harmonic transition-state theory on r2SCAN+rVV10//rev-vdW-DF2 gives the reaction SiHF2* → SiHF* + F* on Si/Ti-terminated Ti5Si3(0001) (remark: the same calculation in rev-vdW-DF2 missed its lab check on barriers; run without spin, with rev-vdW-DF2's change with spin added; the program warned about an electronic state; the barrier may be too low, as DFT didn't follow the whole path) a log10 of the forward rate constant in s⁻¹ (200 °C) of 7.6, a log10 of the forward rate constant in s⁻¹ (300 °C) of 8.6, a log10 of the forward rate constant in s⁻¹ (400 °C) of 9.2 and a log10 of the backward rate constant in s⁻¹ (300 °C, per site at unit coverages) of 1.6.
optB86b-vdW on r2SCAN geometries predicts that La on Os's site in OsAl (Pm-3m) (rich limits set by the pure elements or spontaneous vacancies, ignoring other compounds) (remark: not checked against measurements) has a solution energy (Os-rich, La from bulk La) of 2.75 eV and a solution energy (Al-rich, La from bulk La) of 2.02 eV.
r2SCAN meta-GGA gives Hf on Ta's site in amorphous Ir45Ta55 (mean over sites) (remark: not checked against measurements; a learned potential made the glass; only 2 sites gave a value) a substitution energy (against bulk Hf and bulk Ta) of 0.16 eV.
transition-state theory on RPBE with r2SCAN+rVV10's prefactor predicts that a single Zr adatom on Cu(111) (remark: the same calculation in r2SCAN+rVV10 missed its lab check on barriers; functionals disagree on its spin; only a scale, as the barrier is under 3 kT) has a rate per path of hopping in the easiest direction (25 °C) of 5.7e+11 s⁻¹, a rate per path of hopping in the easiest direction (100 °C) of 6.9e+11 s⁻¹, a rate per path of hopping in the easiest direction (250 °C) of 8.5e+11 s⁻¹ and a rate per path of hopping in the easiest direction (400 °C) of 9.6e+11 s⁻¹.
HSE06 hybrid DFT predicts that a Si vacancy near the interface of nitrided SiO2 on the polar faces of 4H-SiC (1.3 Å into the 4H-SiC from interface 2, the C face, (000-1), of 4H-SiC against nitrided SiO2, at a site bonded to 2 C + 2 N) (remark: one site in one model; this method missed its lab check) has an isotropic C-13 hyperfine coupling of the atom with the most spin (charge state -1) of 137.9 MHz.
PBEsol on HSE06 geometries gives a Be dopant on an Al site in α-Al$_2$O$_3$ (charge +2, spin 3/2, about C3 symmetry, nucleus: Al with 6 O at 1.85 to 1.97 Å, 3.41 Å from the atom with the most spin, mean of 3 alike) (remark: the isotropic part lacks core polarization) an isotropic ²⁷Al hyperfine coupling a of -1.65 MHz and an axial ²⁷Al hyperfine coupling b (A∥ = a + 2b) of 0.22 MHz.
DD-PBE0 on HSE06 geometries gives a Hg dopant on a Si site in beta-Si$_3$N$_4$ (charge -3, spin 1/2, about Cs symmetry, nucleus: N with 3 Si at 1.74 to 1.79 Å, 2.61 Å from the atom with the most spin) (remark: this charge is never the stable one) an isotropic ¹⁴N hyperfine coupling a of 9.15 MHz, an axial ¹⁴N hyperfine coupling b (A∥ = a + 2b) of 4.48 MHz, a quadrupole coupling eQVzz/h of ¹⁴N of -2.03 MHz and a net spin on the atom (in its Voronoi cell) of 0.086 electrons.
r2SCAN+rVV10 gives the reaction Pd(PEt3)2* + 2 Cl* → Pd vacancy + PdCl2(PEt3)2(g) at a top Pd atom (originally bonded to 4 Cl) on α-PdCl$_2$(110) surface (cell area 1.55 nm²) (remark: not checked against measurements) a desorption energy of the etch product of 3.50 eV.
r2SCAN+rVV10//rev-vdW-DF2 gives the surface reaction CH$_2$C(CH$_2$)NC(CH$_2$)N(a) → CH$_2$C(CH$_2$)N(a) + CH$_2$CN(a) on NiSi(010) terminated by both Ni and Si atoms (cell with b < a < c) (remark: the same calculation in rev-vdW-DF2 missed its lab check; the surface itself rearranges; the barrier may be too low, as DFT didn't follow the whole path) an activation barrier from the adsorbed reactant of 0.55 eV.
r2SCAN ΔSCF on r2SCAN+rVV10 geometries predicts that an O atom (bonded to C and Si) of intact adsorbed (3-aminopropyl)triethoxysilane on clean (110) surface of molybdenum (adsorbate coverage of 0.65 per nm²) (remark: its lab check passed, but had no case like this; the hole is probably overscreened in this small cell; a charge-transfer final state, so the main line may lie higher) has a core-level O 1s binding energy (from the Fermi level, calibrated to one measured line) of 533.02 eV.
r2SCAN-D4/SMD//B3LYP-D4 gives the aqueous cleavage of the Si-O bond of Si(OH)3-OHf(OH)3 (a cluster model of a silicate of Hf) by water (helped by H3PO4) (3 further explicit waters, etchant at 1 mol/L, an alternative to the lowest path found, associative path) (remark: this method missed its lab check; the metal has fewer neighbors than in many solids, so may react far more easily than its film; the metal may hold too few waters; forms with a further bridge, which can be much lower, were left out) a Gibbs energy barrier at 25 °C (largest rise from the reactants or any minimum reached first) of 84.1 kJ/mol.
DFT (PBEsol) predicts that Al-doped layered hexagonal ZnO with charge-compensating cation vacancies (Al on 12.5%, vacancies on 6.25% of cation sites), layers held flat (fully relaxed, single Zn$_{39}$Al$_6$O$_{48}$ SQS) (remark: not checked against measurements) has an energy relative to the wurtzite phase of 65.3 meV per formula unit.